Mn2AlSb in P21, (100) surface, 14.8 Å film by PBE => magnetic moment per atom 1.23 Bohr magnetons per atom
silver subfluoride (Ag2F) in P-3m1, (11-20) surface, 7.4 Å film by PBEsol => mean NN distance 2.412 angstrom, extent of the slab's atomic coordinates along the surface normal 6.039 angstrom, shortest interatomic distance 2.393 angstrom
wurtzite aluminium arsenide(10-10), 13.8 Å thick by RPBE => theoretical min. direct gap 1.723 eV; vs experiment: bulk AlAs (F-43m): smallest direct gap 3.1 eV
GeSb2Se4 in R3m, sheet, 1L by PET-MAD-S 1.6 (machine-learned potential) (remark: doubtful: it includes the strain energy of another functional's geometry) => E_form -0.20 eV per atom
ordered Cd0.75Hg0.25Te in P-43m by Stillinger-Weber (force field) => cell volume per atom 33.9 Å³ per atom
ordered MgSn0.5Si0.5N2 in Pc by optB86b-vdW => electron effective mass m* 0.27 m_0
silver copper chloride (AgCu2Cl3) in I-4m2, (100) slab, 3.8 Å thick by PBEsol => electron affinity (EA) 3.72 eV
FeCo4Ni3 intermetallic in P3m1, point defect Ga_{Co} (next to 6 Co, 3 Fe and 3 Ni), 6.25% Ga substitution by PBEsol => lattice parameter a 2.452 angstrom, lattice constant c 15.93 angstrom, average of the 12 shortest interatomic distances from the doping site 2.468 angstrom, relative change in volume per atom -0.827 %